Calculated properties

## NiAs-type PtSn, point defect V<sub>Sn</sub><sup>0</sup>
r2SCAN with the RPA's correction results
energy of a vacancy of Sn with the RPA's correction: 2.98 eV